Computed values

At the BEEF-vdW on rev-vdW-DF2 geometries level, an ordered monolayer of the phosphonic acid C2H7O3P (R-PO(OH)2 → RPO3H* + H*, R = ethyl, H* on a surface anion) on bare (10-10)-oriented GaN surface (surface density 2.43 molecules per nm², 2 in each cell) (remark: not checked against measurements; protons moved, so the layer isn't quite the equation's product) shows a reaction energy per molecule (from the uncoated surface and the gas, negative if favourable) of -4.87 eV.
According to optB88-vdW on rev-vdW-DF2 geometries, an ordered monolayer of the phosphonic acid C11H26NO3P (R-PO(OH)2 → RPO3H* + ½ H2, R = 11-aminoundecyl) on Cu(100) (clean surface) (surface density 4.51 molecules per nm², 2 in each cell) (remark: not checked against measurements) has a reaction energy per molecule (from the uncoated surface and the gas, negative if favourable) of -3.23 eV.
According to BEEF-vdW on rev-vdW-DF2 geometries, an ordered monolayer of the carboxylic acid C12H24O2 (R-COOH → RCOO* + ½ H2, R = undecyl) on Rh(111) (clean surface) (surface density 4.02 molecules per nm², 1 in each cell) (remark: not checked against measurements) has a reaction energy per molecule (from the uncoated surface and the gas, negative if favourable) of -1.29 eV and a work function of the uncoated surface of 5.36 eV.
According to rev-vdW-DF2, an ordered monolayer of the amine C6H7N (R-NH2 → RNH2*, R = phenyl) on bare wurtzite ZnO(10-10) (3.98 molecules per nm², 2 per cell) (remark: not checked against measurements) has a reaction energy per molecule (from the uncoated surface and the gas, negative if favourable) of -1.57 eV and a reaction energy per area (from the uncoated surface and the gas, negative if favourable) of -6.2 eV/nm².
At the BEEF-vdW on rev-vdW-DF2 geometries level, an ordered monolayer of the phosphonic acid C12H27O3P (R-PO(OH)2 → RPO3H* + H*, R = dodecyl, H* on a surface anion) on bare (10-10)-oriented AlN surface (surface density 4.32 molecules per nm², 2 in each cell) (remark: not checked against measurements; protons moved, so the layer isn't quite the equation's product; the molecules pull a cation off the surface, and may etch it) shows a reaction energy per molecule (from the uncoated surface and the gas, negative if favourable) of -6.02 eV.
According to rev-vdW-DF2, an ordered monolayer of the phosphonic acid C12H27O3P (R-PO(OH)2 → RPO3H* + H*, R = dodecyl, H* on a surface anion) on bare (100)-oriented MgO surface (surface density 4.55 molecules per nm², 2 in each cell) (remark: not checked against measurements; protons moved, so the layer isn't quite the equation's product; the molecules pull a cation off the surface, and may etch it) has a reaction energy per molecule (from the uncoated surface and the gas, negative if favourable) of -3.51 eV and a reaction energy per area (from the uncoated surface and the gas, negative if favourable) of -16.0 eV/nm².
At the r²SCAN+rVV10 on rev-vdW-DF2 geometries level, an ordered monolayer of the amine C4H11N (R-NH2 → RNH2*, R = butyl) on bare rutile TiO2(110) (5.23 molecules per nm², 2 per cell) (remark: not checked against measurements; sensitive to the slab's thickness; not every molecule is bonded to the surface) shows a reaction energy per molecule (from the uncoated surface and the gas, negative if favourable) of -1.29 eV.
At the r²SCAN+rVV10 on rev-vdW-DF2 geometries level, an ordered monolayer of the carboxylic acid C13H10O2 (R-COOH → RCOO* + ½ H2, R = biphenyl-4-yl) on Au(111) (clean surface) (surface density 3.43 molecules per nm², 1 in each cell) (remark: not checked against measurements; without the herringbone reconstruction) shows a reaction energy per molecule (from the uncoated surface and the gas, negative if favourable) of -0.44 eV and a work function of the uncoated surface of 5.28 eV.
At the rev-vdW-DF2 level, an ordered monolayer of C6H6O (R-OH → RO* + H*, R = phenyl, H* on a surface anion) on (-111) face of bare monoclinic ZrO₂ (surface density 4.51 molecules per nm², 2 in each cell) (remark: not checked against measurements) shows a reaction energy per molecule (from the uncoated surface and the gas, negative if favourable) of -1.51 eV and a reaction energy per area (from the uncoated surface and the gas, negative if favourable) of -6.8 eV/nm².
At the BEEF-vdW on rev-vdW-DF2 geometries level, an ordered monolayer of the sulfonic acid C4H10O3S (R-SO3H → RSO3* + ½ H2, R = butyl) on Ni(111) (clean surface) (surface density 3.85 molecules per nm², 1 in each cell) (remark: not checked against measurements) shows a reaction energy per molecule (from the uncoated surface and the gas, negative if favourable) of -0.90 eV and a work function of the uncoated surface of 5.28 eV.
At the BEEF-vdW on rev-vdW-DF2 geometries level, an ordered monolayer of the sulfonic acid C18H38O3S (R-SO3H → RSO3* + ½ H2, R = octadecyl) on Ir(111) (clean surface) (surface density 5.24 molecules per nm², 1 in each cell) (remark: not checked against measurements; a thicker slab probably binds a little more strongly) shows a reaction energy per molecule (from the uncoated surface and the gas, negative if favourable) of -1.37 eV.
According to r²SCAN+rVV10 on rev-vdW-DF2 geometries, an ordered monolayer of the carboxylic acid C3H6O2 (R-COOH → RCOO* + ½ H2, R = ethyl) on Ta(110) (clean surface) (surface density 5.21 molecules per nm², 2 in each cell) (remark: not checked against measurements; a carboxylate has bent over, and binds through its carbon too) has a reaction energy per molecule (from the uncoated surface and the gas, negative if favourable) of -3.64 eV.
According to optB88-vdW on rev-vdW-DF2 geometries, an ordered monolayer of the amine C18H39N (R-NH2 → RNH2*, R = octadecyl) on bare (110)-oriented RuAl surface (surface density 5.32 molecules per nm², 2 in each cell) (remark: not checked against measurements; r2SCAN+rVV10's magnetism here may be an artefact) has a reaction energy per molecule (from the uncoated surface and the gas, negative if favourable) of -2.98 eV.